Simulation summary

(111) Al2Ru surface [Fm-3m], 13.3 Å thick film; DFT (LDA); surface energy σ: 1.52 J/m^2
(010) HfZr2CN2 surface [Immm], 9.2 Å thick film; PET-MAD-S 1.6 (machine-learned potential); surface energy σ: 1.59 J/m^2
(0001) trigonal tellurium surface, 4.0 Å thick film; DFT (PBE); surface energy σ: 0.39 J/m^2
CdZnTe2 [P3m1], (11-20) surface, 9.0 Å film; DFT (PBE); surface energy σ: 0.15 J/m^2
In2AlPSb2 [P3m1], (11-20) surface, 6.5 Å film; DFT (LDA) (remark: doubtful: it includes the strain energy of another functional's geometry); surface energy σ: 0.52 J/m^2
(110) alpha-elemental iron surface, 7.9 Å thick film; RPBE (remark: doubtful: it includes the strain energy of another functional's geometry); surface energy σ: 2.20 J/m^2; vs experiment: Fe (δ, Im-3m): mean surface energy = 2.08 J/m² (polycrystal)
(001) nickel sulphide surface [Fm-3m], 18.6 Å thick film; DFT (PBEsol); surface energy σ: 0.47 J/m^2
Ga3As2Sb [Imm2], (010) surface, 12.5 Å film; PBE+D3(BJ) (remark: doubtful: it includes the strain energy of another functional's geometry); surface energy σ: 0.79 J/m^2
ferroelectric LiNbO3 [R3c], (11-20) surface, 10.1 Å film; SevenNet-0 (machine-learned potential); surface energy σ: 0.90 J/m^2
AlSb [F-43m], (110) surface, 8.7 Å film; PBE+D3 (remark: doubtful: it includes the strain energy of another functional's geometry); surface energy σ: 0.73 J/m^2
(11-20) ordered Ga0.5Al0.5N surface [P3m1], 7.9 Å thick film; PET-OMAD-S+D3(BJ) (machine-learned potential); surface energy σ: 2.53 J/m^2
HfZrO4 [Pmmn], (010) surface, 7.1 Å film; LAK (remark: doubtful: it includes the strain energy of another functional's geometry); surface energy σ: 1.26 J/m^2
SnGe4SeTe4 [R3m], (11-20) surface, 6.3 Å film; DFT (r2SCAN); surface energy σ: 0.37 J/m^2
(010) cotunnite-type barium difluoride surface, 4.1 Å thick film; DFT (PBE); surface energy σ: 0.33 J/m^2; vs experiment: BaF2 (phase not stated): surface energy = 0.28 J/m² (78 K)
(10-10) aluminium nitride surface, 10.8 Å thick film; DFT (PBEsol); surface energy σ: 2.33 J/m^2
RuRh2CoAl4 [P4mm], (110) surface, 8.3 Å film; DFT (PBEsol); surface energy σ: 2.35 J/m^2
(100) ordered RuGe0.5Si0.5 surface [P21], 14.3 Å thick film; DFT (PBE) (remark: doubtful: it includes the strain energy of another functional's geometry); surface energy σ: 1.76 J/m^2
(10-11) corundum-type dititanium trioxide surface, 6.3 Å thick film; DFT (PBEsol); surface energy σ: 1.78 J/m^2
(111) antifluorite dimagnesium stannide surface [Fm-3m], 7.9 Å thick film; SevenNet-0 (machine-learned potential); surface energy σ: 0.48 J/m^2
ε-Bi2O3 [Pccn], (001) surface, 5.6 Å film; DFT (PBEsol); surface energy σ: 0.83 J/m^2
(100) GeSc2Se2Te2 surface [Imm2], 5.7 Å thick film; PET-OMAD-S (machine-learned potential); surface energy σ: 0.19 J/m^2
PbCdSe2 [Pmn21], (100) surface, 8.1 Å film; DFT (PBEsol); surface energy σ: 0.29 J/m^2
(11-20) TiSiC2 surface [R3m], 7.9 Å thick film; PW91 (remark: doubtful: it includes the strain energy of another functional's geometry); surface energy σ: 1.92 J/m^2
(100) VReSi4 surface [C2/m], 7.7 Å thick film; DFT (PBEsol); surface energy σ: 2.64 J/m^2
Ti2HfCN2 [Immm], (010) surface, 4.4 Å film; DFT (PBEsol); surface energy σ: 1.72 J/m^2
ScInN2 [C2/m], (010) surface, 8.1 Å film; DFT (PBEsol); surface energy σ: 2.29 J/m^2
(010) TaNbO5 surface [P21/m], 7.7 Å thick film; r2SCAN+D3(BJ)-ATM; surface energy σ: 0.87 J/m^2
(001) rock-salt zirconium(III) nitride surface [Fm-3m], 11.4 Å thick film; DFT (PBE) (remark: doubtful: it includes the strain energy of another functional's geometry); surface energy σ: 1.34 J/m^2
(001) K2NiF4-type Sr2VO4 surface, 18.8 Å thick film; DFT (r2SCAN); surface energy σ: 0.73 J/m^2
SnGe2O6 [C2/c], (001) surface, 5.3 Å film; DFT (LDA) (remark: doubtful: it includes the strain energy of another functional's geometry); surface energy σ: 1.43 J/m^2
RbFeMo2O8 [P-3m1], (10-10) surface, 14.6 Å film; DFT (LDA); surface energy σ: 1.82 J/m^2
(11-20) ordered In0.5Ga0.5P0.5Sb0.5 surface [R3m], 6.3 Å thick film; MACE-MPA-0 (machine-learned potential); surface energy σ: 0.31 J/m^2